Simulation summary

1. tetragonal PbTiO3, uniaxially strained by +1.5% along [110]: DFT-PBE lowest optical phonon at the zone centre (negative if imaginary) 91.98 cm⁻¹, mean electronic relative permittivity 6.198, long-wavelength refractive index (mean over directions) 2.490; vs lab value: unstrained PbTiO3 (P4mm): electronic permittivity = 7 (300 K); unstrained PbTiO3 (tetragonal, P4mm): refractive index = 2.75 (at 589 nm)
2. Ir5B4 (P63/mmc): PET-OMat-S (machine-learned potential) lowest optical phonon at the zone centre (negative if imaginary) 51.72 cm⁻¹
3. In2GaS3 (Immm): PET-MAD-S 1.6 (machine-learned potential) lowest optical phonon at the zone centre (negative if imaginary) -67.23 cm⁻¹
4. rutile (TiO2), (001) biaxial strain, ε = -0.75%: DFT (r2SCAN) lowest optical phonon at the zone centre (negative if imaginary) 82.78 cm⁻¹
5. InGaPAs (Pmm2): DFT-PBEsol lowest optical phonon at the zone centre (negative if imaginary) 67.71 cm⁻¹
6. ordered Zr0.5Ti0.5Si0.5Ge0.5 (Pmm2): PET-OMat-S (machine-learned potential) lowest optical phonon at the zone centre (negative if imaginary) -31.08 cm⁻¹
7. YAu2Tl (Fm-3m), under 0.5 GPa: DFT (r2SCAN) lowest optical phonon at the zone centre (negative if imaginary) 68.32 cm⁻¹
8. ordered Ba0.5Sr0.5ZrO3 (Pmm2): SevenNet-l3i5 (machine-learned potential) lowest optical phonon at the zone centre (negative if imaginary) 52.04 cm⁻¹
9. SrSi2 (P4132): DFT-PBEsol lowest optical phonon at the zone centre (negative if imaginary) 61.99 cm⁻¹
10. SnSi4Ge5 (I-4m2): DFT-PBEsol lowest optical phonon at the zone centre (negative if imaginary) 49.22 cm⁻¹
11. Pb2TeSeO6 (Pm): SevenNet-l3i5 (machine-learned potential) lowest optical phonon at the zone centre (negative if imaginary) 45.16 cm⁻¹
12. 1T-HfSe2 (P-3m1): DFT (LDA) lowest optical phonon at the zone centre (negative if imaginary) 103.9 cm⁻¹